compound  space group  case  theory  remark  result
unsupported (211) nanosheet comprising 2 cationic layers of antipolar Pbca-HfO2  -  indexed on a 10.0 × 5.2 × 5.0 Å cell, bare  r2SCAN+rVV10  not checked against measurements  surface energy (mean of both faces) 1.62 J/m²; energy relative to the bulk monoclinic (P21/c) phase 1155.6 meV per cation; energy of the crystal that it was cut from relative to the bulk monoclinic (P21/c) phase 24.0 meV per cation; magnitude of the difference between its faces' vacuum levels 0.00 eV
slab model of the orthorhombic Pca21 Hf0.5Zr0.5O2 (010) surface (free-standing, 6 cation layers)  -  polar axis c, Hf and Zr in alternate planes, with 1 × (O replaced by 2 F) on each face per 27 Å² cell  one-shot HSE06 on r2SCAN+rVV10 orbitals and geometries  not checked against measurements  surface energy (mean of both faces, relative to the crystal and free HF and H2O at 0 K) 0.34 J/m²; energy relative to the bulk monoclinic (P21/c) phase and free HF and H2O at 0 K 161.5 meV per cation; energy of the crystal that it was cut from relative to the bulk monoclinic (P21/c) phase 66.1 meV per cation; energy change from the bare film (per O replaced by 2 F, taking up HF and giving off H2O, negative if favorable) -2.466 eV; change in ionisation energy from the bare film (from the bulk band edge, mean of both faces) 1.19 eV
M-phase (P21/c) ZrO2 (110) film with 7 layers of metal ions and vacuum on both sides  -  bare  one-shot HSE06 on r2SCAN+rVV10 orbitals and geometries  not checked against measurements  surface energy (mean of both faces) 1.56 J/m²; energy relative to the bulk monoclinic (P21/c) phase 536.4 meV per cation
free-standing (001)-oriented anatase TiO2 film (I41/amd, 6 cation layers thick)  -  2×2 cell, with 6 HF taken up on each face per 57 Å² cell  r2SCAN+rVV10  not checked against measurements  surface energy (mean of both faces, relative to the crystal and free HF at 0 K) -1.20 J/m²; energy change from the bare film (per HF taken up, negative if favorable) -1.516 eV
isolated ZnO(11-20) slab of 10 cation planes built from the P6_3mc wurtzite phase  -  with 1 × (O replaced by 2 F) on each face per 29 Å² cell  r2SCAN+rVV10  not checked against measurements  surface energy (mean of both faces, relative to the crystal and free HF and H2O at 0 K) 0.67 J/m²; energy relative to the bulk wurtzite (P63mc) phase and free HF and H2O at 0 K 121.1 meV per cation; energy change from the bare film (per O replaced by 2 F, taking up HF and giving off H2O, negative if favorable) -1.240 eV; magnitude of the difference between its faces' vacuum levels 0.02 eV; change in ionisation energy from the bare film (from the bulk band edge, mean of both faces) 0.30 eV
freestanding (110)-oriented film of rocksalt AlN (Fm-3m, 3 cation layers thick)  -  bare  one-shot HSE06 on r2SCAN+rVV10 orbitals and geometries  not checked against measurements; unsure, as the film's gap is nearly or fully closed in r2SCAN+rVV10  surface energy (mean of both faces) 3.89 J/m²; energy relative to the bulk wurtzite (P63mc) phase 2174.6 meV per cation
cubic Ir(111)  Fm-3m  unreconstructed  r2SCAN+rVV10 on rescaled PBEsol geometries  not checked against measurements  surface energy 2.88 J/m²
orthorhombic NiSi(111)  Pnma  outer planes as cut: Ni/Si/Si/Ni at depths of 0.0/0.1/0.2/0.3 Å, axes: 5.2 × 3.4 × 5.6 Å  r2SCAN+rVV10//rev-vdW-DF2  not checked against measurements  surface energy 2.34 J/m²
freestanding (210)-oriented film of rocksalt MgO (Fm-3m, 16 cation layers thick)  -  2×1 cell, with 4 H2O taken up on each face per 39 Å² cell  r2SCAN+rVV10  this method missed its lab check  surface energy (mean of both faces, relative to the crystal and free H2O at 0 K) -0.62 J/m²; energy change from the bare film (per H2O taken up, negative if favorable) -1.637 eV